According to GGA-PBEsol, a Zn-on-Pd substitution (Zn_{Pd}) in Pd₃Cu₄ (R3̄) (16.7% Zn doping) (remark: doubtful: the average over energy may be far from the value at the Fermi level itself, and can even change the other way) has a DOS within ~0.4 eV of E_F of 0.407 states/eV per atom.
At the r²SCAN+rVV10 level, CeRuSn (C2/m) shows a V/N of 22.5 Å3/atom.
According to r²SCAN+SOC, a Zn-on-Pd substitution (Zn_{Pd}) in VPd₁₂ (Im3̄) (1 out of 24) has a substitution energy of -1.22 eV.
According to HSE06+D3(BJ), V₄O₉N (P1) (near configuration) (remark: doubtful: it includes the strain energy of another functional's geometry) has a pair interaction energy (negative = attractive) of -0.278 eV.
At the DD-PBE0 level, a neutral O-site vacancy (V_{O}) (site 4 of 5) in Y₆TaNbO₁₄ (C2/m) (44-atom supercell) shows a calculated largest energy gap near the Fermi level of 2.385 eV, a calculated HOMO-LUMO energy gap ΔE_HL of 1.954 eV, a net μ_spin per cell of 2 μB and a maximum spin magnetic moment on a single atom of 0.523 μB.
According to GGA-PBEsol, Y₅Zn(110) surface (P4/mmm) (10.0-Å-thick slab) has a surface energy σ of 1.07 J/m^2.
According to HSE, neutral C in an interstitial position (Cᵢ) in ilmenite-type cadmium metastannate (40-atom cell, chemical potentials of the pure elements) (remark: doubtful: it includes the strain energy of another functional's geometry) has an E_form of 5.52 eV.
According to vdW-DF3-opt1, TaNb₅Mo₆ (Immm) (remark: doubtful: it includes the strain energy of another functional's geometry) has an E_f of -0.14 eV/atom.